First-principles data

Crystal & Symmetry & Case & Method & Remark & Computed VBM–CBM gap [eV] \\
\hline
ordered MnS$_{0.8}$Se$_{0.2}$ & Cm & - & PBEsol+DMFT & not the ground state & 2.64 \\
MgSi$_{2}$O$_{5}$ & Cmcm & in the unit cell of MgTi$_{2}$O$_{5}$ & HSE06 & - & 4.47 \\
trigonal LaN$_2$Sc & P3m1 & - & HSE06 & - & 0.70 \\
MgMn$_{3}$STe$_{3}$ & C2 & - & r2SCAN & - & 1.78 \\
low-pressure magnesium boron nitride & - & +1.6% biaxial strain in (10$\bar{1}$0), no Poisson relaxation & PBEsol & - & 1.29 \\
ordered In$_{0.2}$Al$_{0.8}$As$_{0.8}$Sb$_{0.2}$ & R3m & - & r2SCANh & - & 1.55 \\
BaFCl & P$\bar{6}$m2 & - & SCAN & - & 5.48 \\
ordered Al$_{0.5}$Ga$_{1.5}$STe$_{2}$ & P1 & - & HSE06 & - & 2.47 \\